{"formula": "CuFe(PO4)2", "sg": "R3", "xc": "HSE", "theoretical least direct gap [eV]": 1.11}